DFT results

HfPbF₆ in Cmme
functional: DFT (r2SCAN)
V/N: 13.9 Å^3/atom